DFT results

compound; symmetry; case; theory; remark; result
intermetallic Ag4Zn3; I4/mmm; neutral Ag vacancy defect (v_Ag) (site 1 of 2), 35-site supercell, μ_Zn at the Zn-rich limit; DFT (PBEsol); -; formation energy 0.5 eV
Ag3Cu; P4/nmm; Au substituting for Cu, 25% Au; DFT (r2SCAN); -; "lattice constant a 2.877 Å; lattice constant c 15.67 Å; mean distance from the doped site to its 13 nearest neighbours 2.810 Å; change in volume per atom 2.566 %"
δ-Pd2Al3; P-3m1; Ge substituting for Pd, 5.56% Ge; DFT (PBEsol); -; density of states within about 0.4 eV of the Fermi level 0.221 states/eV per atom
InYAl2N4; P3m1; neutral Y vacancy, under +3% of biaxial strain in the (0001) plane (on the ordered crystal's own axes), 32-atom cell; r2SCANh; -; largest spin moment on one atom 0.540 μB
Hf3Zn3N; Fd-3m; Pb substituting for Hf, 1 in 12; PET-OMAD-S (machine-learned potential); -; substitution energy 3.1 eV
stannite Cu2CdGeTe4; -; In at the Cd position (In_Cd), 1 of 5 replaced; DFT (PBEsol); doubtful; substitution energy 0.2 eV
S5 Te1 Zr3; P31m; -; GLLB-SC; -; mean electron effective mass 0.68 m_e
C49 ZrSi2; -; Sc at the Zr position (Sc_Zr), with 10% scandium; rev-vdW-DF2; -; density of states within about 0.4 eV of the Fermi level 0.239 states/eV per atom